Calculated properties

Q: What does DFT (PBEsol) give for trigonal Sn2PtNi (P-3m1, trigonal)?
A: The density of states within about 0.2 eV of the Fermi level is 0.431 states/eV per atom, the mean Fermi velocity is 8.247 10⁵ m/s, the shear modulus (Hill average) is 51.84 GPa, the Young's modulus (Hill average) is 138.0 GPa, the elastic constant C11 is 179.6 GPa and the elastic constant C12 is 118.2 GPa.

Q: What does optPBE-vdW give for orthorhombic Y2C (Cmcm, orthorhombic)?
A: The density of states within about 0.2 eV of the Fermi level is 0.905 states/eV per atom and the energy relative to the R-3m structure is 82.06 meV/atom.

Task: estimate the WC result for cubic GaCo2Ge (Fm-3m, cubic).
Answer: density of states within about 0.2 eV of the Fermi level 0.396 states/eV per atom, mean Fermi velocity 4.708 10⁵ m/s, spin polarisation near the Fermi level 30.32 % and largest spin moment on one atom 0.648 μB

Q: What does HSE06 hybrid DFT give for Rh2CuAl2 (P3m1)?
A: The density of states within about 0.2 eV of the Fermi level is 0.243 states/eV per atom.

Q: What does r2SCAN-L give for cubic VGe (P2_13, cubic) (in the TaGe lattice)?
A: The density of states within about 0.2 eV of the Fermi level is 0.689 states/eV per atom.

Task: estimate the mBEEF result for ScGe2 (Cmcm).
Answer: density of states within about 0.2 eV of the Fermi level 0.370 states/eV per atom

Q: What does r2SCAN+D4 give for RbSi (P3m1)?
A: The density of states within about 0.2 eV of the Fermi level is 0.342 states/eV per atom.

Task: estimate the GAM result for trigonal Ni2LaMgSi2 (P-3m1, trigonal).
Answer: density of states within about 0.2 eV of the Fermi level 0.627 states/eV per atom

Q: What does HSEsol give for orthorhombic ZnRu2Y2 (Immm, orthorhombic)?
A: The density of states within about 0.2 eV of the Fermi level is 0.440 states/eV per atom.

Q: What does GFN1-xTB (tight binding) give for Si2Ge3C (Imm2) (+1% biaxial strain in the (001) plane, other dimensions held)?
A: The density of states within about 0.2 eV of the Fermi level is 0.026 states/eV per atom, the energy relative to the unstrained cell is 2.355 meV/atom and the mean in-plane stress, positive in tension is 1.932 GPa.

Task: estimate the optB88-vdW result for TaAg3 (P-6m2).
Answer: density of states within about 0.2 eV of the Fermi level 0.474 states/eV per atom and mean Fermi velocity 6.434 10⁵ m/s

Task: estimate the rVV10 result for hexagonal VS2 (P6_3mc, hexagonal) (remark: not the ground state; doubtful).
Answer: density of states within about 0.2 eV of the Fermi level 0.800 states/eV per atom

Task: estimate the HSE06 hybrid DFT result for LaNiPdAs2 (I-4m2) (+1.5% biaxial strain in the (110) plane, other dimensions held).
Answer: density of states within about 0.2 eV of the Fermi level 0.280 states/eV per atom, energy relative to the unstrained cell 6.348 meV/atom and mean in-plane stress, positive in tension 3.560 GPa

Q: What does r2SCAN meta-GGA give for orthorhombic AuAgLa2 (Amm2, orthorhombic)?
A: The density of states within about 0.2 eV of the Fermi level is 0.725 states/eV per atom, the mean Fermi velocity is 3.832 10⁵ m/s, the Drude plasma energy (mean over directions) is 3.494 eV and the resistivity times mean free path, ρλ (mean over directions) is 19.57 10⁻¹⁶ Ω m².

Task: estimate the optB86b-vdW result for tetragonal RuV2 (P4/mmm, tetragonal).
Answer: density of states within about 0.2 eV of the Fermi level 0.911 states/eV per atom

Q: What does MS2 give for cubic InCo2Ti (Fm-3m, cubic)?
A: The density of states within about 0.2 eV of the Fermi level is 0.587 states/eV per atom, the mean Fermi velocity is 3.120 10⁵ m/s, the spin polarisation near the Fermi level is 1.71 % and the largest spin moment on one atom is 0.908 μB.

Task: estimate the LDA (VWN) result for orthorhombic AlZrHf2C4 (Pmmm, orthorhombic).
Answer: density of states within about 0.2 eV of the Fermi level 0.390 states/eV per atom

Task: estimate the r2SCAN+rVV10 result for tetragonal ZnCuAgGeTe4 (I-4, tetragonal).
Answer: density of states within about 0.2 eV of the Fermi level 0.066 states/eV per atom

Task: estimate the DFT-LDA result for Hf2AgCu (P4mm).
Answer: density of states within about 0.2 eV of the Fermi level 0.510 states/eV per atom and mean Fermi velocity 5.207 10⁵ m/s

Task: estimate the optB88-vdW result for orthorhombic InIr2Y2 (Immm, orthorhombic) (+3% biaxial strain parallel to (100)).
Answer: density of states within about 0.2 eV of the Fermi level 0.686 states/eV per atom

Task: estimate the DFT-LDA result for CuPt-ordered GaAs0.5Sb0.5 (R3m, rhombohedral) (+3% biaxial strain parallel to (0001)).
Answer: density of states within about 0.2 eV of the Fermi level 0.049 states/eV per atom, energy relative to the unstrained cell 18.45 meV/atom and mean in-plane stress, positive in tension 3.687 GPa

Task: estimate the r2SCAN meta-GGA result for orthorhombic Si7C (Amm2, orthorhombic) (-3% (010) biaxial strain, out-of-plane dimension fixed).
Answer: density of states within about 0.2 eV of the Fermi level 0.090 states/eV per atom, energy relative to the unstrained cell 25.55 meV/atom and mean in-plane stress, positive in tension -8.097 GPa

Task: estimate the vdW-DF3-opt1 result for tetragonal Mg2Si (P4/nmm, tetragonal).
Answer: density of states within about 0.2 eV of the Fermi level 0.284 states/eV per atom

Q: What does r2SCAN+rVV10 give for tetragonal ZnVSc2 (P4/mmm, tetragonal) (remark: not the ground state; doubtful)?
A: The density of states within about 0.2 eV of the Fermi level is 1.025 states/eV per atom and the mean Fermi velocity is 2.620 10⁵ m/s.